When the Be-S pair (BeAl–SN) in 2H-aluminium nitride (charge +1, spin 1/2, about Cs symmetry, nucleus: Al with 4 N at 1.87 to 1.90 Å, 1.9 Å from the atom with the most spin, mean of 2 alike) is calculated with DD-PBE0 on HSE06 geometries (remark: the isotropic part lacks core polarization), the a_iso(²⁷Al) is -27.0 MHz and the b(²⁷Al) = (A∥ − A_iso)/2 is 1.22 MHz.

We ran PBEsol on HSE06 geometries on the C-Zn pair (CAl–ZnAl) in α-aluminum(III) oxide (space group R-3c) (charge +1, spin 1/2, about C1 symmetry, nucleus: Al with 6 O at 1.83 to 1.99 Å, 1.83 Å from the atom with the most spin) (remark: the isotropic part lacks core polarization) and found that its a_iso(²⁷Al) is -18.7 MHz and its b(²⁷Al) = (A∥ − A_iso)/2 is 0.79 MHz.